First-principles data

tetragonal ordered HgSe0.2Te0.8 (I-4) by DFT (PBEsol) → enthalpy of formation -0.16 eV/atom
hexagonal Nb2MoVS8 (P-6m2) by rVV10 → enthalpy of formation -1.06 eV/atom
Pb4SSe3 (P21/m) by DFT (PBEsol) → enthalpy of formation -0.54 eV/atom
monoclinic CdPSe2S (C2/m) by r2SCAN+D3(BJ) → enthalpy of formation -0.48 eV/atom
InAl3PAs3 (R3m) by r2SCAN meta-GGA → enthalpy of formation -0.57 eV/atom
orthorhombic CdSn2S3 (Imm2) by PET-MAD-S 1.6 (machine-learned potential) (remark: doubtful: it includes the strain energy of another functional's geometry) → enthalpy of formation -0.53 eV/atom
orthorhombic CaPtAl (Pnma) by r2SCAN+D3(BJ)-ATM+SOC (remark: doubtful: it includes the strain energy of another functional's geometry) → enthalpy of formation -1.02 eV/atom
orthorhombic Ce2U2B3C5 (Pmm2) by SevenNet-0 (machine-learned potential) → enthalpy of formation -0.42 eV/atom